DFT results

crystal; case; theory; remark; ²⁹Si Fermi contact term [MHz]; axial spin-dipolar term b of the ²⁹Si A-tensor (A∥ = a_iso + 2b) [MHz]
4H-SiC; (B_Si–Cl_C) defect complex, 4H polytype, charge +1, spin 1/2, on the hexagonal site of C and the quasi-cubic site of Si, about C1 symmetry, nucleus: Si with 4 C at 1.87 to 1.90 Å, 3.14 Å from the atom with the most spin; DD-PBE0 on HSE06 geometries; "rough, as it's sensitive to the k-mesh; the isotropic part lacks core polarization"; -24.9; -1.21